Calculated properties

| crystal | case | functional | remark | E_seg relative to an interstitial site in bulk Mo (negative if bound) [eV] |
|---|---|---|---|---|
| C at the Σ3 (111)[1-10] symmetric tilt grain boundary in bcc Mo | most stable interstitial site, one solute atom per 0.69 nm² | r2SCAN | this method missed its lab check | -2.44 |